{"compound": "antiperovskite La3PbC", "method": "DFT (r2SCAN)", "optical dielectric constant (real part, 633 nm)": 6.3, "imaginary part of the relative permittivity at 633 nm": 13}
{"compound": "Ir2SnSb", "space_group": "Pmc2_1", "method": "DFT (r2SCAN)", "optical dielectric constant (real part, 633 nm)": 2.0, "imaginary part of the relative permittivity at 633 nm": 19}
{"compound": "La2Pt4Al3Si", "space_group": "P-4m2", "method": "DFT (r2SCAN)", "optical dielectric constant (real part, 633 nm)": -4.4, "imaginary part of the relative permittivity at 633 nm": 11}
{"compound": "SrHgPb", "space_group": "P6_3mc", "method": "DFT (r2SCAN)", "optical dielectric constant (real part, 633 nm)": 1.7, "imaginary part of the relative permittivity at 633 nm": 37}
{"compound": "VMo4Rh5", "space_group": "Pmmm", "method": "DFT (r2SCAN)", "optical dielectric constant (real part, 633 nm)": -4.7, "imaginary part of the relative permittivity at 633 nm": 43}
{"compound": "MgAg5", "space_group": "Amm2", "method": "DFT (r2SCAN)", "optical dielectric constant (real part, 633 nm)": -21, "imaginary part of the relative permittivity at 633 nm": 5.1}
{"compound": "MgRhIrGe", "space_group": "F-43m", "method": "DFT (r2SCAN)", "optical dielectric constant (real part, 633 nm)": 4.5, "imaginary part of the relative permittivity at 633 nm": 19}
{"compound": "Sr2Au3Ga4Al", "space_group": "P-4m2", "method": "DFT (r2SCAN)", "optical dielectric constant (real part, 633 nm)": -5.2, "imaginary part of the relative permittivity at 633 nm": 19}